First-principles data

Ho3SbO3 (C2/m) was studied in r2SCAN, where its α_h equals 1.44, its hole polaron binding energy equals 63 meV, its polaron-renormalized hole effective mass equals 0.54 m₀ and its average longitudinal optical (LO) phonon energy equals 42 meV. Within r2SCAN, CuMnSbS4 (Imma) (at 300 K) (remark: metallic, and in good metals electrons carry most of the heat; the lattice part leaves out scattering by electrons, so may be too high) is found to have a phononic part of the thermal conductivity of 3.9 W m⁻¹ K⁻¹, a κ_lat without phonon-isotope scattering of 3.9 W m⁻¹ K⁻¹, a κ_ph with boundary scattering for 100 nm grains of 2.2 W m⁻¹ K⁻¹, a lattice thermal diffusivity of 2.0 mm²/s, a volumetric heat capacity at constant volume of 1.95 MJ/(m³ K) and a heat-capacity-weighted mean anharmonic linewidth relative to frequency (%) of 3.6. Within r2SCAN, Sr2CaNbO6 (strontium calcium niobium oxide) (C2/m, #12) (remark: has imaginary modes) is found to have a largest imaginary phonon frequency of -134 1/cm. B6 Ba7 Bi1 O18 (R-3, #148) was studied in r2SCAN, where its average phonon wavenumber equals 426 1/cm, its Debye temperature from the first moment of the phonon density of states equals 818 K, its largest gap in the vibrational density of states (VDOS) equals 228 1/cm, its E_ZPE equals 79.3 meV atom⁻¹ and its specific heat c_v at 298 K equals 0.372 kJ/(kg K).